Calculated properties

ordered Si0.5Ge0.5(0001) slab [R-3m], slab thickness 6.4 Å, H-passivated / PET-OMat-S (machine-learned potential) / surface formation energy with respect to the bulk and H2 molecules 0.202 J m⁻²